First-principles data

post-reactive complex for Sn(CH₃)₄ + BH₃ → SnH(CH₃)₃ + BH₂CH₃ (ligand exchange, gas phase), 2S+1 = 1
functional: ωB97X-D3(BJ)
Sn–C distance (bond broken in the reaction): 3.55 Å
MBO(Sn–C) for the bond broken during the reaction: 0.00
B–H distance (bond broken in the reaction): 1.32 Å
MBO(B–H) for the bond broken during the reaction: 0.54
r(Sn–H) for the bond made in the reaction: 1.88 Å
Mayer bond order of the new Sn–H bond made by the reaction: 0.40

SnH₃(CH₃) + BH₃ → SnH₄ + BH₂CH₃ TS (ligand exchange, gas phase), reaction path with 2S+1 = 1
functional: ωB97X-D3(BJ)
bond-breaking Sn···C distance: 2.23 Å
Mayer bond order of the breaking Sn–C bond: 0.71
bond-breaking B···H distance: 1.21 Å
Mayer bond order of the breaking B–H bond: 0.81
length of the forming Sn–H bond: 2.27 Å
Sn–H Mayer bond order (forming bond): 0.14